Computed values

formula; system; method; remark; result
melt-quenched amorphous InGaZnO4 (quench rate 270 K/ps); "Zn atom (neighbours O at 1.89, 1.97 and 1.99 Å; H at 1.66 Å; nearest metal Zn at 2.84 Å; 1.66 Å from the defect) at an O vacancy holding one H (charge +1; as H on metal; the missing O was bonded to 2 In and 2 Zn; nearest metals Zn at 1.8 Å, Zn at 1.8 Å, In at 2.6 Å, In at 2.7 Å and Ga at 2.8 Å)"; DFT (r2SCAN); "such values missed their lab check; a learned potential made the glass"; "quadrupole coupling C_Q of ⁶⁷Zn 10.4 MHz; field-gradient asymmetry η 0.84"
amorphous indium-zinc oxide (1:3 In:Zn); Zn atom (bonded to 4 O at 1.95 to 2.14 Å), non-defective cell, melt-quench realization 1; r²SCAN with semicore states; "such values missed their lab check; a learned potential made the glass"; quadrupole coupling C_Q of ⁶⁷Zn 21.1 MHz
a-InGaZnO (In:Ga:Zn = 1:1:2); "Zn atom (bonded to 4 O; 3.05 Å from the defect) at interstitial H (charge +1; as a hydroxyl; nearest metals Zn at 2.2 Å, Zn at 2.5 Å, Zn at 2.5 Å, In at 2.7 Å and Zn at 3.1 Å)"; HSE06 on r²SCAN geometries; "such values missed their lab check; a learned potential made the glass; the sign means little, as η is near 1"; quadrupole coupling C_Q of ⁶⁷Zn 15.7 MHz